[PBEsol] Al4PAs2Sb [I-42m], (100) surface, 8.6 Å film: work function = 4.88 eV
[r2SCAN] La6Sn3O2(101) surface [I4/mmm, No. 139], 14.3 Å film: work function = 2.12 eV
[r2SCAN+SOC] Mg2Rh3Ge2(10-11) surface [R-3m, No. 166], 7.2 Å film: work function = 4.32 eV
[r2SCAN] SrLaSi3(001) surface [Cmcm, No. 63], 14.1 Å film: work function = 2.99 eV